gas-phase dissociative ionization e⁻ + TiCl2(NMe2) → TiCl(NMe2) + Cl⁺ + 2 e⁻
functional: ωB97M-V//ωB97X-D3(BJ)
remark: not checked against measurements
thermochemical reaction threshold ΔE(0 K): 17.85 eV

gas-phase ion-pair formation e⁻ + Mo(O)Et → MoO⁻ + C2H5⁺ + e⁻
functional: PBE0-D3(BJ)//ωB97X-D3(BJ)
remark: not checked against measurements; a ground state's spin is unsure
thermochemical reaction threshold ΔE(0 K): 9.88 eV

gas-phase EI fragmentation pathway IrOCl4 + e⁻ → IrCl4 + O⁺ + 2e⁻
functional: r2SCAN-D4//ωB97X-D3(BJ)
remark: not checked against measurements
thermochemical reaction threshold ΔE(0 K): 17.00 eV

electron-impact cracking of TeOF gas to TeF⁺ + O + 2e⁻
functional: CCSD(T)//ωB97X-D3(BJ)
remark: not checked against measurements
thermochemical reaction threshold ΔE(0 K): 13.05 eV

gas-phase dissociative electron attachment e⁻ + TaMeCl → TaCl + CH3⁻
functional: PBE0-D3(BJ)//ωB97X-D3(BJ)
remark: not checked against measurements; includes a large, rough spin-orbit shift; a ground state's spin is unsure
thermochemical reaction threshold ΔE(0 K): 3.27 eV

the gas-phase dissociative electron attachment e⁻ + NbCl4(SMe) → NbCl3(SMe)⁻ + Cl
functional: r2SCAN-D4//ωB97X-D3(BJ)
remark: not checked against measurements
thermochemical reaction threshold ΔE(0 K): 1.14 eV

the gas-phase ion-pair formation e⁻ + Ni(CO)(PF3) → Ni(CO)⁺ + PF3⁻ + e⁻
functional: r2SCAN-D4//ωB97X-D3(BJ)
remark: not checked against measurements; the double hybrid and the other functionals disagree
thermochemical reaction threshold ΔE(0 K): 10.12 eV

the gas-phase dissociative ionization e⁻ + WCp(CO)2(NO) → WCp(CO)(NO) + CO⁺ + 2 e⁻
functional: PBE0-D3(BJ)//ωB97X-D3(BJ)
remark: not checked against measurements; a ground state's spin is unsure
thermochemical reaction threshold ΔE(0 K): 16.79 eV

ion-pair dissociation of gaseous OsF into Os⁺ and F⁻ by electron impact
functional: CCSD(T)//ωB97X-D3(BJ)
remark: not checked against measurements; includes a large, rough spin-orbit shift
thermochemical reaction threshold ΔE(0 K): 9.24 eV

dissociative electron capture by gaseous TiOCl to give TiO⁻ and atomic chlorine
functional: CCSD(T)//ωB97X-D3(BJ)
remark: not checked against measurements; some of this molecule's thresholds have a large triples correction
thermochemical reaction threshold ΔE(0 K): 3.31 eV

gas-phase electron-impact dissociative ionization GeH2(C2H4) + e⁻ → C2H4⁺ + GeH2 + 2e⁻
functional: PBE0-D3(BJ)//ωB97X-D3(BJ)
remark: not checked against measurements
thermochemical reaction threshold ΔE(0 K): 11.13 eV

dissociative electron capture by gaseous TiHF2 to give TiHF⁻ and atomic fluorine
functional: CCSD(T)//ωB97X-D3(BJ)
remark: not checked against measurements; a ground state's spin is unsure
thermochemical reaction threshold ΔE(0 K): 5.79 eV

the gas-phase dissociative electron attachment e⁻ + GaH3(NHMe2) → GaH2(NHMe2) + H⁻
functional: r2SCAN-D4//ωB97X-D3(BJ)
remark: not checked against measurements
thermochemical reaction threshold ΔE(0 K): 2.77 eV

gas-phase EI fragmentation pathway SnOI2 + e⁻ → SnOI + I⁺ + 2e⁻
functional: B2GP-PLYP-D3(BJ)//ωB97X-D3(BJ)
remark: not checked against measurements
thermochemical reaction threshold ΔE(0 K): 12.28 eV

gas-phase ion-pair formation e⁻ + MoCl4(OMe) → MoCl4⁻ + OCH3⁺ (rearranged) + e⁻
functional: PBE0-D3(BJ)//ωB97X-D3(BJ)
remark: not checked against measurements
thermochemical reaction threshold ΔE(0 K): 6.79 eV

gas-phase ion-pair formation e⁻ + ZrCl4(NMe3) → ZrCl4⁻ + NMe3⁺ + e⁻
functional: B2GP-PLYP-D3(BJ)//ωB97X-D3(BJ)
remark: not checked against measurements
thermochemical reaction threshold ΔE(0 K): 7.32 eV

gas-phase ion-pair dissociation e⁻ + IO2 → IO⁺ + O⁻ + e⁻
functional: ωB97M-V//ωB97X-D3(BJ)
remark: not checked against measurements
thermochemical reaction threshold ΔE(0 K): 10.54 eV

gas-phase ion-pair dissociation e⁻ + SbHF2 → SbF2⁺ + H⁻ + e⁻
functional: CCSD(T)//ωB97X-D3(BJ)
remark: not checked against measurements
thermochemical reaction threshold ΔE(0 K): 10.59 eV

the gas-phase ion-pair formation e⁻ + TaMeCl2 → TaCl2⁺ + CH3⁻ + e⁻
functional: CCSD(T)//ωB97X-D3(BJ)
remark: not checked against measurements; a ground state's spin is unsure
thermochemical reaction threshold ΔE(0 K): 10.73 eV

gas-phase dissociative ionization e⁻ + TiF(NMe2) → TiF⁺ + NMe2 + 2 e⁻
functional: ωB97M-V//ωB97X-D3(BJ)
remark: not checked against measurements; unsure, as CCSD(T) disagrees
thermochemical reaction threshold ΔE(0 K): 10.27 eV

gas-phase EI fragmentation Sb(SH) + e⁻ → [SH]⁺ + Sb + 2e⁻
functional: B2GP-PLYP-D3(BJ)//ωB97X-D3(BJ)
remark: not checked against measurements
thermochemical reaction threshold ΔE(0 K): 12.63 eV

the gas-phase dissociative electron attachment e⁻ + Pd(PF3)3 → Pd(PF3)2⁻ + PF3
functional: r2SCAN-D4//ωB97X-D3(BJ)
remark: not checked against measurements
thermochemical reaction threshold ΔE(0 K): 0.18 eV

dissociative electron capture by gaseous IrO2(OH)2 to give IrO(OH)2⁻ and atomic oxygen
functional: CCSD(T)//ωB97X-D3(BJ)
remark: not checked against measurements; some of this molecule's thresholds have a large triples correction; a ground state's spin is unsure
thermochemical reaction threshold ΔE(0 K): 1.30 eV

the gas-phase dissociative ionization e⁻ + IrOCl2 → IrCl2⁺ + O + 2 e⁻
functional: r2SCAN-D4//ωB97X-D3(BJ)
remark: not checked against measurements
thermochemical reaction threshold ΔE(0 K): 14.37 eV